First-principles data

| crystal | space group | system | functional | remark | result |
|---|---|---|---|---|---|
| m-HfO₂ | - | tellurium-for-oxygen substitution (Te_O), charge -1, spin 1/2, on the O site with 3 Hf at a mean 2.08 Å, about C1 symmetry, nucleus: Te with 4 Hf at 2.58 to 2.91 Å and 4 O at 2.68 to 2.95 Å, part of the defect, 2.58 Å from the atom with the most spin | HSE | - | net spin on the atom (in its Voronoi cell) 0.010 electrons; net s spin on the atom (in its PAW sphere) -0.001 electrons; net p spin on the atom (in its PAW sphere) -0.007 electrons; net d spin on the atom (in its PAW sphere) 0.008 electrons |
| NbN | P6̄m2, no. 187 | germanium-for-niobium substitution (Ge_Nb), rich limits set by the pure elements or spontaneous vacancies, ignoring other compounds | RPBE on r²SCAN geometries | not checked against measurements | solution energy (Nb-rich, Ge from bulk Ge) 4.30 eV; solution energy (N-rich, Ge from bulk Ge) 2.39 eV |
| corundum (Al₂O₃) | - | lanthanum–vacancy defect pair (La_Al–Vac_O), charge +1, spin 1/2, about C1 symmetry, nucleus: La with 10 O at 2.15 to 3.00 Å, part of the defect, 2.99 Å from the atom with the most spin | HSE | the isotropic part lacks core polarization | isotropic ¹³⁹La hyperfine coupling a 547 MHz; axial ¹³⁹La hyperfine coupling b (A∥ = a + 2b) 75.8 MHz |
| shorted metal-ferroelectric-metal structure of Pca2_1 HfO₂(001) with Pt(110) as top and bottom electrodes | - | 8 cation planes thick, fcc Pt strained to fit the film, abrupt single-domain model, polarization counted from cubic fluorite, polarized from bottom to top, with one O moved from the film's outermost layer into the electrode at the top interface, one per 79 Å², neutral cell | r²SCAN+rVV10 | this method missed its lab check; the electrode is strained by up to 6.2%; an electrode reconstructed; the defect may be spread over several sites | energy to move that O into the electrode 3.77 eV |
| monolayer WS₂ capped with amorphous HfO₂ | - | W atom (bonded to 5 S at 2.37 to 2.40 Å; 2.4 Å from the defect's centre; 3.0 Å into the monolayer WS2 from the other interface) at an S vacancy (charge 0; 1.5 Å into the monolayer WS2 from the interface) in a stack | HSE06 ΔSCF on HSE06+D3(BJ) geometries | atoms' shifts narrowly missed their lab check; one small model of the interface | core-level W 4f binding-energy shift (relative to the same atom without the defect) -0.05 eV |
| F-covered bixbyite In₂O₃(111) with 3.4 F atoms per nm² | - | ligand transfer F* + Zn(CH3)2 → CH3* + ZnF(CH3), which hands CH3 to a top In atom (originally bonded to 3 O and 3 F), 1.78 nm² cell | HSE06-D3(BJ)//r²SCAN+rVV10 | r2SCAN+rVV10 missed its lab check on barriers; a higher saddle may lie on the way; the barrier may be largely the molecule's release from another site; the reagent may bind far more strongly at the surface's O | activation barrier (from the adsorbed state) 1.14 eV; overall barrier (largest rise from any state to a later one, desorption included) 1.71 eV |
| wurtzite GaN | P63mc | Li on Ga's site next to Mn on Ga's site, charge -1, Cs symmetry | HSE06 at r²SCAN's lattice | - | mean distance from Li to 3 N neighbours (for the defect's Li) 2.008 Å |
| CH3OH adsorbed on Al/Cu-terminated η2-CuAl(001) (axes b < c < a) | - | - | detailed balance with unit sticking on rev-vdW-DF2 | this method missed its lab check on binding energies | log10 of the desorption rate constant in s⁻¹ (200 °C) 6.3; log10 of the desorption rate constant in s⁻¹ (300 °C) 8.0; log10 of the desorption rate constant in s⁻¹ (400 °C) 9.1 |
| amorphous oxide with a metal composition of In:Ga:Zn = 1:3:2 | - | O atom (bonded to 1 In, 1 Ga and 2 Zn; 3.04 Å from the defect) at an O vacancy with one H 3.9 Å away (charge -1; as H on metal; the missing O was bonded to 1 Ga and 3 Zn; the metals nearest to the vacant site are Ga at 1.6 Å, Zn at 1.6 Å, Ga at 2.0 Å, Ga at 3.2 Å and Ga at 3.3 Å) | LAK on r²SCAN geometries | such values missed their lab check; a learned potential made the glass; it may ionize in a larger cell; metals trap two of the electrons, and in HSE06 such forms are almost never as stable as charge +1 | quadrupole coupling C_Q of ¹⁷O -2.70 MHz |
| amorphous oxide with a metal composition of In:Ga:Zn = 2:1:1 | - | O atom (bonded to 2 In and 2 Zn at 1.94 to 2.23 Å), defect-free, quenched sample 8 | r²SCAN | such values missed their lab check; a learned potential made the glass | quadrupole coupling C_Q of ¹⁷O 2.34 MHz; field-gradient asymmetry η 0.83 |
| ligand dissociation AlH(N(CH₃)₂)* → AlH* + N(CH₃)₂* on the Al/Ru-terminated (110) facet of RuAl | - | - | harmonic transition-state theory on optB88-vdW//rev-vdW-DF2 | the same calculation in rev-vdW-DF2 missed its lab check on barriers | log10 of the forward rate constant in s⁻¹ (200 °C) 0.6; log10 of the forward rate constant in s⁻¹ (300 °C) 2.4; log10 of the forward rate constant in s⁻¹ (400 °C) 3.7; log10 of the backward rate constant in s⁻¹ (300 °C, per site at unit coverages) 9.9 |
| ZnTe | - | phosphorus-for-zinc substitution (P_Zn), charge +1 | GGA-PBEsol | from a small supercell, whose images affect the defect strongly | on-site force constant of P (in any direction) 5.7 eV/Å² |
| conversion of adsorbed N₂H₄ to adsorbed NH₂NH plus adsorbed hydrogen on Ru(0001) covered beforehand by 1.3 DMBD per nm² | - | 1.59 nm² cell, dmbd: 2,3-dimethylbutadiene | RPBE//rev-vdW-DF2 | - | activation barrier from the adsorbed reactant 0.95 eV; reverse activation barrier from the separately adsorbed products 1.59 eV |
| pristine p(2×2)-reconstructed Ge(100) with buckled dimers | - | surface Ge atom (bonded to 3 Ge, and to N of the adsorbate; 0.5 Å below the adsorbate-free surface's top heavy atom) beside intact adsorbed NMe3, coverage 0.78 per nm² | r²SCAN ΔSCF on r²SCAN+rVV10 geometries | a 3p hole stands in for the 3d one | core-level Ge 3d5/2 binding energy (from the vacuum level of the adsorbate-free surface, calibrated to one measured line) 34.18 eV; core-level Ge 3d5/2 binding-energy shift (relative to the substrate's own line) 0.38 eV; initial-state part of the Ge 3d5/2 shift (relative to the substrate's own line) 0.25 eV; final-state (screening) part of the Ge 3d5/2 shift (relative to the substrate's own line) 0.13 eV |
| H_i in a-Sn-Zn-O (Sn:Zn = 1:2) | - | - | r²SCAN | a learned potential made the glass; the activation energy is too high, to judge by measurements on In-Ga-Zn oxides | standard deviation over samples of the long-range migration barrier from the deepest site (charge +1) 0.06 eV |
| 3C-SiC | - | boron-for-carbon substitution (B_C), net spin 2 μB at charge +1 and 1 μB at charge 0 | r²SCAN | one charge would lose its carrier to a band; from an extrapolated curve; such barriers missed their lab check, and real ones can be far lower | classical capture barrier from the configuration-coordinate curves (hole capture at charge 0) 0.04 eV; Marcus capture barrier (hole capture at charge 0) 0.05 eV |